Cr₆AlGe (Pm3̄)
functional: DFT (r2SCAN)
DOS at E_F: 0.43 per eV per atom

Cu₄AuGe (Imma)
functional: DFT (r2SCAN)
calculated band gap E_g: 0.00 eV

NaClO₂ (C2/c)
functional: r2SCAN shifted to the HSE06 gap
principal index of refraction at λ = 589 nm with vibration direction 51° from c: 1.47
refractive index n along [010] at λ = 589 nm: 1.64
n (λ = 589 nm, E at 23° to a): 1.88

SnP₂Se₆ (R3), 119Sn Mössbauer resonance
functional: r2SCAN+rVV10
isomer shift at Sn nuclei (CaSnO₃ or SnO₂ standard): 1.54 mm/s
quadrupole splitting (QS) at the Sn site: 0.08 mm/s
main component V_zz of the EFG tensor at Sn: -1.02 ×10²¹ V/m²
EFG asymmetry parameter η at the Sn site: 0.00

SrCaCuGeSi₂ (Fmmm)
functional: DFT (r2SCAN)
formation energy per atom: -0.57 eV per atom

CuScSnS₃ (Cmcm)
functional: DFT (r2SCAN)
atomic volume: 19.4 Å³/atom

Cu₄In₃AlSe₈ (P1)
functional: DFT (r2SCAN)
main component V_zz of the EFG tensor at Al: 0.053 ×10²¹ V/m²
EFG asymmetry parameter η at the Al site: 0.72
Al quadrupolar coupling constant C_Q (absolute value): 0.186 MHz
highest Al NQR frequency: 0.052 MHz

SrCaCd₂Pb₂ (P3m1)
functional: DFT (r2SCAN)
solar absorptance of an opaque sample: 42 %
visible light transmittance of a 10 nm film: 11 %
width of the hyperbolic frequency range: 0.00 eV
average interband contribution to Im(ε) in the 800–2500 nm range: 15

Y₅Ag₂In₄ (Pbam)
functional: DFT (r2SCAN)
main component V_zz of the EFG tensor at Ag: 5.01 ×10²¹ V/m²
EFG asymmetry parameter η at the Ag site: 0.68

LaCo₄Ge₆ (I4̄2m)
functional: DFT (r2SCAN)
Co quadrupolar coupling constant C_Q (absolute value): 31.0 MHz
highest Co NQR frequency: 6.55 MHz

TaRhIrAl (I4̄m2)
functional: DFT (r2SCAN)
Fermi-level density of states g(E_F) in the presence of SOC: 0.19 per eV per atom
cohesive energy per atom with spin-orbit coupling (SOC): 6.53 eV per atom

K₂Ag₂TiTe₄ (C222)
functional: r2SCAN+rVV10 shifted to the HSE06 gap
calculated E_onset − E_g: 0.48 eV
photon energy hν at the 10 per micron onset of direct absorption: 2.30 eV
direct absorption coefficient at 589 nm: 2.7 per μm
photovoltaic efficiency limit of a 0.5 μm film from direct optical transitions: 19.5 %

Y(CN₂)F (P2₁/m)
functional: DFT (r2SCAN)
effective electron mass in the b direction: 0.67 mₑ
conduction-band effective mass at 6° from [101]: 1.6 mₑ
conduction-band effective mass at 4° from [101̄]: 2.7 mₑ

LaRhPF (P4/nmm)
functional: DFT (r2SCAN)
Re(ε) at 633 nm: 6.4
imaginary part of the dielectric constant at a wavelength of 633 nm: 13

Li₂AgIrCl₈ (P1̄)
functional: hybrid DFT (HSE06)
calculated band gap E_g: 0.22 eV

La5B3O13 (P63/m)
functional: DFT (r2SCAN)
number of electrons in occupied 5d states per La atom: 1.1
band center ε_5d − E_F of occupied La states: -2.31 eV
number of electrons in occupied 4f states per La atom: 0.2
band center ε_4f − E_F of occupied La states: -1.39 eV
number of electrons in occupied 2p states per B atom: 0.9
band center ε_2p − E_F of occupied B states: -4.27 eV

K₃Y₂HfS₆ (C2/m)
functional: DFT (r2SCAN)
main component V_zz of the EFG tensor at Y: 1.43 ×10²¹ V/m²
EFG asymmetry parameter η at the Y site: 0.06
main component V_zz of the EFG tensor at Hf: -1.41 ×10²¹ V/m²
EFG asymmetry parameter η at the Hf site: 0.31
Hf quadrupolar coupling constant C_Q (absolute value): 115 MHz
highest Hf NQR frequency: 24.3 MHz

Y4Ag2In5 (P2/m)
functional: DFT (r2SCAN)
mean atoms-in-molecules (AIM) basin volume for Y: 17.5 Å^3
mean atoms-in-molecules (AIM) basin volume for Ag: 25.7 Å^3
mean atoms-in-molecules (AIM) basin volume for In: 30.7 Å^3

Cs4PaO5 (I4)
functional: r2SCAN+rVV10
number of electrons in occupied 2p states per O atom: 4.8
band center ε_2p − E_F of occupied O states: -1.69 eV

Na₂Tl₃RhF₉ (P3̄m1)
functional: DFT (r2SCAN)
magnetic moment per atom: 0.00 μB per atom

ZnSn(BO₃)₂ (R3̄)
functional: DFT (r2SCAN)
main component V_zz of the EFG tensor at Zn: -1.72 ×10²¹ V/m²
EFG asymmetry parameter η at the Zn site: 0.00
Zn quadrupolar coupling constant C_Q (absolute value): 5.07 MHz
highest Zn NQR frequency: 1.52 MHz
main component V_zz of the EFG tensor at Sn: -2.54 ×10²¹ V/m²
EFG asymmetry parameter η at the Sn site: 0.00

Zr2RuSi2 (C2/m)
functional: DFT (r2SCAN)
DOS at E_F: 0.40 per eV per atom

LaRhF₆ (Fm3̄m)
functional: DFT (r2SCAN)
number of electrons in occupied 2p states per F atom: 5.5
centre of gravity of the occupied F 2p states with respect to the top of the valence band: -4.16 eV

Sr3ZnTa2O9 (P-3m1)
functional: DFT (r2SCAN)
number of electrons in occupied 3d states per Zn atom: 9.9
centre of gravity of the occupied Zn 3d states with respect to the top of the valence band: -3.60 eV
number of electrons in occupied 5d states per Ta atom: 2.4
centre of gravity of the occupied Ta 5d states with respect to the top of the valence band: -3.73 eV
number of electrons in occupied 2p states per O atom: 5.1
centre of gravity of the occupied O 2p states with respect to the top of the valence band: -2.22 eV